Computed values

Crystal	System	Functional	Remark	Isotropic ⁶⁷Zn hyperfine coupling constant [MHz]	Smallest-magnitude ⁶⁷Zn A-tensor principal component [MHz]	⁶⁷Zn hyperfine coupling Ayy (intermediate-magnitude principal value) [MHz]	Largest-magnitude principal value of the ⁶⁷Zn hyperfine tensor [MHz]
amorphous ternary oxide containing gallium and zinc in a mole ratio of 1 to 5	Zn atom (neighbours O at 1.96, 1.97, 1.98 and 2.05 Å; H at 1.84 Å; nearest metal Zn at 2.89 Å; 1.84 Å from the defect) at interstitial H (charge 0; as H on metal; nearest metals Zn at 1.8 Å, Zn at 1.8 Å, Zn at 2.7 Å, Zn at 2.9 Å and Zn at 2.9 Å)	HSE06 on r²SCAN geometries	a learned potential made the glass; the isotropic part lacks core polarization; this form is never the stable one in HSE06	-46.7	-31.7	-53.5	-55.0
amorphous ternary oxide containing indium and zinc in a mole ratio of 1 to 5	Zn atom (neighbours O at 1.93, 1.98, 2.01 and 2.11 Å; H at 1.67 Å; nearest metal In at 2.95 Å; 1.67 Å from the defect) at interstitial H (charge 0; as H on metal; nearest metals Zn at 1.7 Å, Zn at 1.7 Å, Zn at 2.4 Å, Zn at 2.5 Å and Zn at 2.9 Å)	LAK on r²SCAN geometries	a learned potential made the glass; the structure isn't a minimum in HSE06; the isotropic part lacks core polarization; this form is never the stable one in HSE06	-44.8	-24.2	-48.7	-61.4
a-InGaZnO (In:Ga:Zn = 1:3:6)	Zn atom (neighbours O at 1.89 and 1.90 Å; nearest metal Zn at 2.63 Å; 1.75 Å from the defect) with the most spin in its sphere at an O vacancy holding one H (charge 0; as H on metal; the missing O was bonded to 1 Ga and 3 Zn; nearest metals Zn at 1.6 Å, Zn at 1.7 Å, Zn at 1.8 Å, Zn at 3.5 Å and Zn at 3.5 Å)	LAK on r²SCAN geometries	not checked against measurements; a learned potential made the glass; the isotropic part lacks core polarization; this form is never the stable one in HSE06	456	444	447	477
a-InGaZnO4 (cooling rate 3 K/ps)	Zn atom (neighbours O at 1.95, 2.03, 2.04, 2.09 and 2.30 Å; nearest metal Zn at 2.76 Å; 5.06 Å from the defect) at an O vacancy holding one H (charge 0; as H on metal; the missing O was bonded to 1 In, 1 Ga and 1 Zn; nearest metals Ga at 2.0 Å, In at 2.0 Å, Zn at 2.1 Å, Zn at 2.8 Å and Ga at 3.0 Å)	LAK on r²SCAN geometries	not checked against measurements; a learned potential made the glass; it may ionize in a larger cell; the isotropic part lacks core polarization; this form is never the stable one in HSE06	27.7	26.7	27.1	29.4
amorphous ternary oxide containing gallium and zinc in a mole ratio of 1 to 2	Zn atom (neighbours O at 1.90, 1.98 and 2.10 Å; H at 1.68 Å; nearest metal Zn at 2.78 Å; 1.68 Å from the defect) at an O vacancy holding one H (charge 0; as H on metal; the missing O was bonded to 1 Ga and 3 Zn; nearest metals Ga at 2.0 Å, Zn at 2.0 Å, Zn at 2.3 Å, Zn at 2.6 Å and Ga at 3.5 Å)	LAK on r²SCAN geometries	not checked against measurements; a learned potential made the glass; the isotropic part lacks core polarization; this form is never the stable one in HSE06	16.4	14.8	15.2	19.1
amorphous ternary oxide containing gallium and zinc in a mole ratio of 1 to 1	Zn atom (neighbours O at 1.91, 1.94 and 1.97 Å; nearest metal Ga at 2.91 Å; 1.96 Å from the defect) at an O vacancy (charge +1; the missing O was bonded to 2 Ga and 1 Zn; nearest metals Ga at 1.8 Å, Zn at 2.0 Å, Ga at 2.7 Å, Ga at 3.5 Å and Ga at 3.6 Å)	LAK on r²SCAN geometries	not checked against measurements; a learned potential made the glass; the isotropic part lacks core polarization; this form is never the stable one in HSE06	43.6	37.8	39.3	53.8
amorphous ternary oxide containing indium and zinc in a mole ratio of 1 to 3	Zn atom (neighbours O at 1.93, 2.01, 2.03 and 2.07 Å; H at 2.02 Å; nearest metal Zn at 2.86 Å; 2.02 Å from the defect) at interstitial H (charge 0; as H on metal; nearest metals Zn at 1.7 Å, Zn at 2.0 Å, Zn at 2.0 Å, Zn at 2.7 Å and Zn at 3.1 Å)	LAK on r²SCAN geometries	a learned potential made the glass; the structure isn't a minimum in HSE06; the isotropic part lacks core polarization; this form is never the stable one in HSE06	-21.6	-17.2	-22.3	-25.2
amorphous Ga-Zn oxide (Ga:Zn = 5:1)	Zn atom (neighbours O at 2.01, 2.04, 2.05, 2.06 and 2.12 Å; nearest metal Ga at 2.93 Å; 5.01 Å from the defect) at an O vacancy (charge +1; the missing O was bonded to 2 Ga and 1 Zn; nearest metals Ga at 1.8 Å, Zn at 2.0 Å, Ga at 2.7 Å, Ga at 3.2 Å and Ga at 3.7 Å)	DFT-r2SCAN	not checked against measurements; a learned potential made the glass; the isotropic part lacks core polarization; this form is never the stable one in HSE06	11.6	11.0	11.2	12.6
a-InGaZnO (In:Ga:Zn = 2:1:3)	Zn atom (neighbours O at 1.91, 1.97 and 2.00 Å; nearest metal Zn at 2.86 Å; 2.16 Å from the defect) at an O vacancy (charge +1; the missing O was bonded to 1 In, 1 Ga and 2 Zn; nearest metals Ga at 1.8 Å, Zn at 2.2 Å, Zn at 2.3 Å, In at 2.5 Å and Zn at 3.5 Å)	HSE06 on r²SCAN geometries	not checked against measurements; a learned potential made the glass; the isotropic part lacks core polarization; this form is never the stable one in HSE06	26.2	23.0	23.8	31.8
a-InGaZnO (In:Ga:Zn = 1:3:2)	Zn atom (neighbours O at 1.94, 2.02, 2.05 and 2.13 Å; nearest metal Ga at 2.95 Å; 1.86 Å from the defect) at an O vacancy (charge +1; the missing O was bonded to 2 Ga and 1 Zn; nearest metals Ga at 1.6 Å, Zn at 1.9 Å, Ga at 2.5 Å, Ga at 3.0 Å and In at 3.5 Å)	DFT-r2SCAN	not checked against measurements; a learned potential made the glass; it may ionize in a larger cell; the isotropic part lacks core polarization; this form is never the stable one in HSE06	49.0	46.2	47.1	53.7
amorphous ternary oxide containing indium and zinc in a mole ratio of 1 to 2	Zn atom (neighbours O at 1.88, 1.90 and 1.97 Å; H at 1.66 Å; nearest metal Zn at 2.77 Å; 1.66 Å from the defect) at interstitial H (charge 0; as H on metal; nearest metals Zn at 1.7 Å, In at 2.2 Å, Zn at 2.3 Å, Zn at 2.7 Å and In at 3.2 Å)	LAK on r²SCAN geometries	a learned potential made the glass; the structure isn't a minimum in HSE06; the isotropic part lacks core polarization; this form is never the stable one in HSE06	-56.1	-32.4	-60.0	-76.1
amorphous In-Ga-Zn oxide (In:Ga:Zn = 2:1:1)	Zn atom (neighbours O at 1.92, 1.94 and 2.04 Å; nearest metal Ga at 2.62 Å; 4.61 Å from the defect) at an O vacancy holding one H (charge 0; as H on metal; the missing O was bonded to 3 In and 1 Ga; nearest metals In at 1.8 Å, In at 2.4 Å, Ga at 2.5 Å, In at 3.5 Å and In at 3.6 Å)	DFT-r2SCAN	not checked against measurements; a learned potential made the glass; the isotropic part lacks core polarization; this form is never the stable one in HSE06	266	251	255	292